Computed values

monoclinic HfO2, Tc on Hf's site, net spin 1 μB at charge -4 and 0 μB at charge -5 by r2SCAN (remark: one charge is never the lowest (negative U); an unsure charge correction; such energies were too low in their lab check) => vertical photoionization energy (electron release from charge -5) 1.19 eV